Cu₆In₆La (#12), Pb substitutional on In (site 2 of 3), 1 out of 12 by HSE06 hybrid DFT → substitution energy 0.63 eV
Ca₂Pt₂Sn (#12), As substitutional on Sn, 1 out of 6 by PET-OMat-S (machine-learned potential) → substitution energy -0.06 eV
huntite-type Al₃B₄EuO₁₂, N substitutional on O (site 2 of 3), 1 out of 24 by SevenNet-l3i5 (machine-learned potential) → substitution energy 5.24 eV
Ga₂LaPdRh (#119), Li substitutional on Pd, 1 out of 5 by DFT (PBEsol) → substitution energy 1.24 eV
hexagonal Nb₅Si₃, Pt substitutional on Si, 1 out of 12 by HSE06 hybrid DFT (remark: doubtful: it includes the strain energy of another functional's geometry) → substitution energy 0.61 eV
ZrSi2 (C2/c), V substituting for Zr, 1 in 10 by HSE06 hybrid DFT → substitution energy 1.97 eV
PbS₃Sn₂ (#164), Ag substitutional on Pb, 1 out of 4 by HSE06 hybrid DFT (remark: doubtful: it includes the strain energy of another functional's geometry) → substitution energy 0.73 eV
FeMn₃Ti₄ (#123), vanadium substitutional on Ti (next to 8 Mn), 1 out of 16 by SevenNet-0 (machine-learned potential) → substitution energy 0.11 eV
Sc₈SeSi₃Te₄ (#166), Bi substitutional on Sc (next to 3 Si and 3 Te), 1 out of 16 by r2SCAN meta-GGA → substitution energy 2.94 eV
CuCNS (P63mc), Si substituting for N, 1 in 8 by MACE-MPA-0 (machine-learned potential) → substitution energy 3.07 eV
Au2Ag3 (I4/mmm), Ni substituting for Ag (next to 4 Ag and 8 Au), 1 in 15 by PET-OMat-S (machine-learned potential) → substitution energy 0.60 eV
2H-MoTe₂, Ti substitutional on Mo, 1 out of 8 by r2SCAN meta-GGA (remark: doubtful: it includes the strain energy of another functional's geometry) → substitution energy -0.61 eV
AgBiSnS4 (Imma), Ga substituting for Sn, 1 in 4 by HSE06 hybrid DFT (remark: doubtful: it includes the strain energy of another functional's geometry) → substitution energy 0.50 eV
Ag₄BiSb (#216), Ge substitutional on Bi, 1 out of 4 by DFT (PBEsol) → substitution energy 0.44 eV
Cu₆PtRh (#123), Pd substitutional on Rh, 1 out of 4 by HSE06 hybrid DFT → substitution energy -0.87 eV
BiPdS (#198), I substitutional on S, 1 out of 8 by r2SCAN+SOC (remark: doubtful: it includes the strain energy of another functional's geometry) → substitution energy 0.76 eV
Al₂Ge₂O₈Sr (#147), S substitutional on O (2-fold site), 1 out of 24 by r2SCAN+D3(BJ) → substitution energy 3.72 eV
MgO₈Sn₇ (#107), Al substitutional on Sn (site 4 of 7), 1 out of 14 by rVV10 (remark: doubtful) → substitution energy -1.10 eV
MgNi₂ (#227), Co substitutional on Ni, 1 out of 16 by SevenNet-l3i5 (machine-learned potential) → substitution energy 0.43 eV
C₄Hf₈N (#166), Zr substitutional on Hf (3-fold site), 1 out of 16 by r2SCAN meta-GGA → substitution energy 0.04 eV
RuTe₂Zr₆ (#157), Se substitutional on Te, 1 out of 6 by SOGGA (remark: doubtful: it includes the strain energy of another functional's geometry) → substitution energy -0.49 eV
MoN (P63/mmc), Hf substituting for Mo (site 1 of 2), 1 in 36 by BEEF-vdW (remark: doubtful: it includes the strain energy of another functional's geometry) → substitution energy -2.32 eV
O₄Sn₃ (#14), Hf substitutional on Sn (6-fold site), 1 out of 12 by r2SCAN meta-GGA (remark: doubtful: it includes the strain energy of another functional's geometry) → substitution energy -5.51 eV
NTi, Rh substitutional on Ti, 1 out of 16 by LAK (remark: doubtful: it includes the strain energy of another functional's geometry) → substitution energy 5.49 eV